With DFT (r2SCAN), we obtain for an O atom (bonded to 1 Ga and 2 Zn; 3.97 Å from the defect) at an O vacancy (charge 0; the missing O was bonded to 1 In, 1 Ga and 1 Zn; nearest metals Zn at 1.6 Å, Ga at 1.9 Å, In at 1.9 Å, Ga at 2.6 Å and Ga at 3.0 Å) in amorphous InGaZnO4 (remark: such values missed their lab check; a learned potential made the glass) a ¹⁷O quadrupole coupling constant (C_Q) of 4.05 MHz and an electric-field-gradient (EFG) asymmetry η of 0.80.